DFT results

Ir3Si4 (Pnma) (at 300 K) was studied in r²SCAN, where its cutoff frequency for 50% of the phonon heat transport equals 63 1/cm and its cutoff frequency for 90% of the phonon heat transport equals 138 1/cm.
Within r²SCAN, lithium beryllium nitride (LiBeN) (P21/c) (temperature: 600 K) is found to have a cutoff frequency for 50% of the phonon heat transport of 164 1/cm and a cutoff frequency for 90% of the phonon heat transport of 581 1/cm.
Within r²SCAN, Y4N2S3 (C2/m) (temperature: 300 K) is found to have a cutoff frequency for 50% of the phonon heat transport of 71 1/cm and a cutoff frequency for 90% of the phonon heat transport of 155 1/cm.
Within r²SCAN+U, indium gallium vanadium fluoride (InGaVF6) (P312) (temperature: 300 K) is found to have a cutoff frequency for 50% of the phonon heat transport of 85 1/cm and a cutoff frequency for 90% of the phonon heat transport of 261 1/cm.
silver aluminum fluoride (Ag2AlF5) (Immm) (temperature: 300 K) was studied in r²SCAN, where its cutoff frequency for 50% of the phonon heat transport equals 69 1/cm and its cutoff frequency for 90% of the phonon heat transport equals 437 1/cm.
melilite-type Eu2MgSi2O7 (temperature: 600 K) was studied in r²SCAN, where its cutoff frequency for 50% of the phonon heat transport equals 42 1/cm and its cutoff frequency for 90% of the phonon heat transport equals 470 1/cm.
Na4Ga3Ge3O12Br (P-43n) (temperature: 600 K) was studied in r²SCAN, where its cutoff frequency for 50% of the phonon heat transport equals 33 1/cm and its cutoff frequency for 90% of the phonon heat transport equals 105 1/cm.
Within r²SCAN+U, lithium lanthanum iron oxide (LiLa2FeO6) (R-3) (temperature: 300 K) is found to have a cutoff frequency for 50% of the phonon heat transport of 80 1/cm and a cutoff frequency for 90% of the phonon heat transport of 532 1/cm.
Within r²SCAN, Zn2SiSe4 (I-42m) (at 600 K) is found to have a cutoff frequency for 50% of the phonon heat transport of 40 1/cm and a cutoff frequency for 90% of the phonon heat transport of 71 1/cm.
vacancy-ordered double perovskite rubidium hexachlorotitanate(IV) (temperature: 300 K) was studied in r²SCAN+rVV10, where its cutoff frequency for 50% of the phonon heat transport equals 35 1/cm and its cutoff frequency for 90% of the phonon heat transport equals 320 1/cm.
Within r²SCAN, BaSnTeO6 (P312) (temperature: 600 K) is found to have a cutoff frequency for 50% of the phonon heat transport of 62 1/cm and a cutoff frequency for 90% of the phonon heat transport of 233 1/cm.
Zr2InN (P63/mmc) (at 600 K) was studied in r²SCAN, where its cutoff frequency for 50% of the phonon heat transport equals 104 1/cm and its cutoff frequency for 90% of the phonon heat transport equals 183 1/cm.
Within r²SCAN, yttrium rhodium telluride (YRhTe) (F-43m) (temperature: 300 K) is found to have a cutoff frequency for 50% of the phonon heat transport of 77 1/cm and a cutoff frequency for 90% of the phonon heat transport of 122 1/cm.
monazite-type CaSO4 (P21/c) (at 300 K) was studied in r²SCAN, where its cutoff frequency for 50% of the phonon heat transport equals 71 1/cm and its cutoff frequency for 90% of the phonon heat transport equals 215 1/cm.
Within r²SCAN, Sr6Fe(CN2)2N3 (P21212) (at 300 K) is found to have a cutoff frequency for 50% of the phonon heat transport of 49 1/cm and a cutoff frequency for 90% of the phonon heat transport of 155 1/cm.
Within r²SCAN+U, rhombohedral perovskite lanthanum orthochromite (temperature: 300 K) is found to have a cutoff frequency for 50% of the phonon heat transport of 115 1/cm and a cutoff frequency for 90% of the phonon heat transport of 365 1/cm.